Calculated properties

rock salt stannous telluride (Fm-3m), P<sub>Sn</sub>, substitution level 1/16 by HSE06+SOC (remark: doubtful: the cells may be in different spin or electronic states, so their differences needn't come from the stated change) → calculated HOMO-LUMO gap 0.153 eV
tetragonal Sc<sub>2</sub>RuSn (P4/mmm), (110)-oriented surface, slab thickness = 4.5 Å by SCAN+rVV10 → work function Φ 3.83 eV